Fe2 Ir3 Rh1 (Cmcm) | r²SCAN | mean Bader charge (Fe): 0.71 e | mean Bader charge (Rh): -0.22 e | mean Bader charge (Ir): -0.40 e
RaAu2O4 (I41/a) | r²SCAN | mean Bader charge (Ra): 1.68 e | mean Bader charge (Au): 1.14 e | mean Bader charge (O): -0.99 e
Mg2 P1 Pd8 (P4/mmm) | r²SCAN | mean Bader charge (Mg): 1.62 e | mean Bader charge (Pd): -0.42 e | mean Bader charge (P): 0.09 e
AgAl (P21/m) | r²SCAN | mean Bader charge (Ag): -1.04 e | mean Bader charge (Al): 1.04 e
Ga9 Sc2 Y1 (P4/mmm) | r²SCAN | mean Bader charge (Y): 1.45 e | mean Bader charge (Sc): 1.41 e | mean Bader charge (Ga): -0.47 e
BaCuIn2Sn (I4mm) | r²SCAN | mean Bader charge (Ba): 1.23 e | mean Bader charge (Cu): -0.45 e | mean Bader charge (In): -0.04 e | mean Bader charge (Sn): -0.71 e
Fe1 Ir2 Mo1 (I4/mmm) | r²SCAN | mean Bader charge (Mo): 1.02 e | mean Bader charge (Fe): 0.57 e | mean Bader charge (Ir): -0.80 e
Al1 Cu1 Yb1 (P-62m) | r²SCAN | mean Bader charge (Yb): 1.28 e | mean Bader charge (Cu): -1.63 e | mean Bader charge (Al): 0.34 e
As2 Cd2 Sr1 (P-3m1) | r²SCAN+rVV10 | mean Bader charge (Sr): 1.44 e | mean Bader charge (Cd): 0.49 e | mean Bader charge (As): -1.21 e
Ge1 Rh5 Si2 (Pbam) | r²SCAN | mean Bader charge (Rh): -0.52 e | mean Bader charge (Ge): 0.55 e | mean Bader charge (Si): 1.02 e
CaSnSb (Cmcm) | r²SCAN+rVV10 | mean Bader charge (Ca): 1.35 e | mean Bader charge (Sn): -0.39 e | mean Bader charge (Sb): -0.95 e
K5WO6 (C2/m) | r²SCAN | mean Bader charge (K): 0.83 e | mean Bader charge (W): 3.11 e | mean Bader charge (O): -1.21 e
O7 Te3 Tl2 (P-1) | r²SCAN | mean Bader charge (Tl): 0.76 e | mean Bader charge (Te): 2.34 e | mean Bader charge (O): -1.22 e
In4 La6 Pt13 (Im-3m) | r²SCAN | mean Bader charge (La): 1.61 e | mean Bader charge (Pt): -0.93 e | mean Bader charge (In): 0.59 e
Ba1 Sn2 (Fd-3m) | r²SCAN | mean Bader charge (Ba): 1.16 e | mean Bader charge (Sn): -0.58 e
Al1 N2 V4 Zn1 (P-6m2) | r²SCAN | mean Bader charge (V): 1.04 e | mean Bader charge (Zn): -0.54 e | mean Bader charge (Al): -0.17 e | mean Bader charge (N): -1.72 e
Ti2NbV2B6 (Cmmm) | r²SCAN | mean Bader charge (Ti): 1.40 e | mean Bader charge (Nb): 1.45 e | mean Bader charge (V): 0.98 e | mean Bader charge (B): -1.03 e
C14H22O4 (P-1) | r²SCAN+rVV10 | mean Bader charge (C): 0.25 e | mean Bader charge (H): 0.06 e | mean Bader charge (O): -1.18 e
BiMn2GaS6 (P21/m) | r²SCAN | mean Bader charge (Bi): 1.32 e | mean Bader charge (Mn): 1.34 e | mean Bader charge (Ga): 1.32 e | mean Bader charge (S): -0.89 e
Pr6Pd13Cd4 (Im-3m) | r²SCAN | mean Bader charge (Pr): 1.54 e | mean Bader charge (Pd): -0.73 e | mean Bader charge (Cd): 0.05 e
Ga5 In1 Sr5 (P-6m2) | r²SCAN | mean Bader charge (Sr): 1.24 e | mean Bader charge (In): -2.33 e | mean Bader charge (Ga): -0.78 e
Co2PdGa3 (P4/mmm) | r²SCAN | mean Bader charge (Co): -0.30 e | mean Bader charge (Pd): -0.55 e | mean Bader charge (Ga): 0.39 e
C3H10N10O2 (P-1) | r²SCAN+rVV10 | mean Bader charge (C): 1.21 e | mean Bader charge (H): 0.36 e | mean Bader charge (O): -0.59 e | mean Bader charge (N): -0.61 e
weberite-type Gd3NbO7 (Cmcm) | r²SCAN | mean Bader charge (Gd): 2.18 e | mean Bader charge (Nb): 2.90 e | mean Bader charge (O): -1.35 e
Hf2Ni9Cu (P4/mmm) | r²SCAN | mean Bader charge (Hf): 1.59 e | mean Bader charge (Ni): -0.36 e | mean Bader charge (Cu): 0.02 e
Ni4 Sn4 Sr3 (I-43m) | r²SCAN | mean Bader charge (Sr): 1.31 e | mean Bader charge (Ni): -0.43 e | mean Bader charge (Sn): -0.55 e
Ag1 In3 Sc12 (P4/mmm) | r²SCAN | mean Bader charge (Sc): 0.88 e | mean Bader charge (Ag): -2.64 e | mean Bader charge (In): -2.44 e
Al3 Ge1 Sr4 (Pmm2) | r²SCAN | mean Bader charge (Sr): 1.30 e | mean Bader charge (Al): -1.01 e | mean Bader charge (Ge): -2.17 e
La1 Pd1 Y1 Zn1 (Amm2) | r²SCAN | mean Bader charge (La): 1.24 e | mean Bader charge (Y): 1.55 e | mean Bader charge (Pd): -1.69 e | mean Bader charge (Zn): -1.11 e
Rb2CeBr4Cl2 (C2/m) | r²SCAN+rVV10 | mean Bader charge (Rb): 0.88 e | mean Bader charge (Ce): 2.09 e | mean Bader charge (Br): -0.63 e | mean Bader charge (Cl): -0.66 e
SrCa3Ga2 (Pmc21) | r²SCAN | mean Bader charge (Sr): 1.20 e | mean Bader charge (Ca): 1.24 e | mean Bader charge (Ga): -2.46 e
Al1 Co1 Fe1 Ge1 (F-43m) | r²SCAN | mean Bader charge (Fe): -0.83 e | mean Bader charge (Co): -1.01 e | mean Bader charge (Al): 2.06 e | mean Bader charge (Ge): -0.23 e